Simulation summary

r2SCAN gives a neutral missing I atom (v_I) in Hg2AsI in R3m (28-atom supercell) an electronic density of states near the Fermi level (within about 0.4 eV) of 0.163 states/eV per atom.
PBE gives a C atom occupying a N lattice site (C_N) (next to 2 Ta and 4 W) in WTaN2 in Pmm2 (8.33% C substitution) an electronic density of states near the Fermi level (within about 0.4 eV) of 0.358 states/eV per atom.
AM05 gives Sn3C2Ge in P63mc an electronic density of states near the Fermi level (within about 0.4 eV) of 0.219 states/eV per atom.
AM05 predicts that a neutral B antisite on the Ni site (B_Ni) in NiLaBN in P4/nmm (32-atom supercell) has an electronic density of states near the Fermi level (within about 0.4 eV) of 0.354 states/eV per atom.
LDA gives a neutral missing Se atom (v_Se) (site 3 of 4) in Zr3Se4Te2 in P3m1 (36-atom supercell) (remark: doubtful) an electronic density of states near the Fermi level (within about 0.4 eV) of 0.324 states/eV per atom.
optB88-vdW gives VNbTa4N6 in P-6 an electronic density of states near the Fermi level (within about 0.4 eV) of 0.199 states/eV per atom.
PBEsol predicts that Na substituting for Ca in CaPd5 in P6/mmm (under +1.6% of biaxial strain in the (0001) plane, 1 in 6) has an electronic density of states near the Fermi level (within about 0.4 eV) of 0.847 states/eV per atom.
PBE gives MoN in P6_3/mmc an electronic density of states near the Fermi level (within about 0.4 eV) of 0.403 states/eV per atom.
PBE predicts that a neutral Ta antisite on the W site (Ta_W) (site 1 of 2) in MoW2TaSe8 in Pmm2 (24-atom supercell) has an electronic density of states near the Fermi level (within about 0.4 eV) of 0.300 states/eV per atom.
PBE predicts that a Ni atom occupying a Rh lattice site (Ni_Rh) in Al3Rh in P4/mmm (site fraction 1/8) has an electronic density of states near the Fermi level (within about 0.4 eV) of 0.410 states/eV per atom.
r2SCAN predicts that a neutral missing C atom (v_C) (site 2 of 3) in Ti8C5 in R-3m (26-atom supercell) has an electronic density of states near the Fermi level (within about 0.4 eV) of 0.480 states/eV per atom.
RPBE predicts that NiCoTiSi6 in P3m1 has an electronic density of states near the Fermi level (within about 0.4 eV) of 0.294 states/eV per atom.
PBE+SOC predicts that TaNbTe5Se3 in P1 has an electronic density of states near the Fermi level (within about 0.4 eV) of 0.330 states/eV per atom.
revTPSS predicts that rock-salt ZrN in Fm-3m has an electronic density of states near the Fermi level (within about 0.4 eV) of 0.308 states/eV per atom.
r2SCAN gives an In atom occupying a Mg lattice site (In_Mg) in AgMg2 in I4/mmm (site fraction 1/18) (remark: doubtful) an electronic density of states near the Fermi level (within about 0.4 eV) of 0.236 states/eV per atom.
rSCAN predicts that a 2D sheet of MoWTe2S2 has an electronic density of states near the Fermi level (within about 0.4 eV) of 0.246 states/eV per atom.
r2SCAN+D3(BJ) gives Cd substituting for In in InGaPSb in P3m1 (1 in 9) an electronic density of states near the Fermi level (within about 0.4 eV) of 0.144 states/eV per atom.
LDA gives C15 Zn2Hf in Fd-3m an electronic density of states near the Fermi level (within about 0.4 eV) of 0.924 states/eV per atom.
PBE predicts that Cu6PtRh in P-6m2 has an electronic density of states near the Fermi level (within about 0.4 eV) of 0.599 states/eV per atom.
PBEsol gives a neutral Ta vacancy in TaWSi2C4 in P3m1 (32-atom cell) an electronic density of states near the Fermi level (within about 0.4 eV) of 0.311 states/eV per atom.
rev-vdW-DF2 gives a neutral missing Se atom (v_Se) (next to 3 W) in WNbSe4 in P-6m2 (24-atom supercell) an electronic density of states near the Fermi level (within about 0.4 eV) of 0.476 states/eV per atom.
PBE predicts that a B atom occupying a C lattice site (B_C) (next to 3 Nb and 3 Ta) in Ta2NbTi2C5 in R3m (20% B substitution) has an electronic density of states near the Fermi level (within about 0.4 eV) of 0.302 states/eV per atom.
PBE predicts that a Si atom occupying a Ga lattice site (Si_Ga) in GaCuCoAs in Pmn2_1 (site fraction 1/8) has an electronic density of states near the Fermi level (within about 0.4 eV) of 0.451 states/eV per atom.
WC gives cubic PdSe2 an electronic density of states near the Fermi level (within about 0.4 eV) of 0.555 states/eV per atom.